DFT results

crystal & space group & system & method & remark & surface energy [J/m2] \\
\hline
Ca3Ag2Al7 & R-3m & (01-12) surface & r2SCAN meta-GGA & - & 0.98 \\
TlBa2SbO6 & Fm-3m & (100) surface & r2SCAN meta-GGA & may be polar & 1.05 \\